First-principles data

crystal	space group	theory	stiffness matrix element C33 [GPa]	stiffness matrix element C44 [GPa]	ν_VRH	aggregate compressional wave velocity VP [km/s]	transverse elastic wave velocity in the polycrystal [km/s]	θD^el [K]
Al2HfTiZn4	P-6m2	DFT (PBEsol)	160.1	47.74	0.332	4.789	2.401	319.7
ZnRh2NiC	P4/mmm	DFT (PBEsol)	394.1	71.08	0.317	6.230	3.226	472.1
Al5CoLa	P4/mmm	r2SCAN meta-GGA	195.1	61.33	0.193	6.480	3.998	496.8
PtNi2Si2	P4/mbm	DFT (PBEsol)	242.3	50.43	0.367	5.424	2.484	364.0